{"formula": "Ge4SiO4TeSe5", "sg": "P-4, No. 81", "xc": "r²SCAN", "remark": "without LO-TO splitting", "highest-frequency Γ mode without LO–TO splitting [cm⁻¹]": 1000}
{"formula": "Hf2Ba3O7", "sg": "I4/mmm, No. 139", "xc": "r²SCAN", "remark": "without LO-TO splitting", "highest-frequency Γ mode without LO–TO splitting [cm⁻¹]": 673}
{"formula": "rock-salt MgTe", "xc": "r²SCANh", "remark": "without LO-TO splitting", "highest-frequency Γ mode without LO–TO splitting [cm⁻¹]": 142, "measured": "MgTe (phase not stated): zone-centre TO phonon = 235 cm⁻¹ (300 K, Raman spectroscopy)"}
{"formula": "Na6Be3(BO3)4", "sg": "R3c", "xc": "r²SCAN", "remark": "without LO-TO splitting", "highest-frequency Γ mode without LO–TO splitting [cm⁻¹]": 1380}
{"formula": "Ta2RuO6", "sg": "P4_2/mnm, No. 136", "xc": "r²SCAN", "remark": "without LO-TO splitting", "highest-frequency Γ mode without LO–TO splitting [cm⁻¹]": 852}
{"formula": "NbTi6Gd9O28", "sg": "Pm, No. 6", "xc": "r²SCAN", "remark": "without LO-TO splitting", "highest-frequency Γ mode without LO–TO splitting [cm⁻¹]": 804}
{"formula": "Ca7Si16O39", "sg": "R-3, No. 148", "xc": "r²SCAN", "remark": "without LO-TO splitting", "highest-frequency Γ mode without LO–TO splitting [cm⁻¹]": 1241}
{"formula": "cubic pyrochlore Ta2Pb2O7", "xc": "HSE06", "remark": "without LO-TO splitting", "highest-frequency Γ mode without LO–TO splitting [cm⁻¹]": 857}